Simulation summary

## VGe (space group P213), (001) face, thickness t = 7.2 Å
r²SCAN results
mean nearest-neighbour distance: 2.465 Å
geometric slab thickness excluding atomic radii: 5.863 Å
minimum nearest-neighbour distance: 2.357 Å

## CuAuPt2 (space group R-3m), (11-20) face, thickness t = 12.4 Å
r²SCAN results
mean nearest-neighbour distance: 2.625 Å
geometric slab thickness excluding atomic radii: 11.43 Å
minimum nearest-neighbour distance: 2.528 Å

## VTiN (space group P3m1), (11-20) face, thickness t = 5.8 Å
GGA-PBEsol results
mean nearest-neighbour distance: 1.937 Å
geometric slab thickness excluding atomic radii: 4.329 Å
minimum nearest-neighbour distance: 1.857 Å

## Al6AsSb5 (space group C2), (100) surface, 12.9 Å film
HSE results
mean nearest-neighbour distance: 2.579 Å
geometric slab thickness excluding atomic radii: 11.27 Å
minimum nearest-neighbour distance: 2.450 Å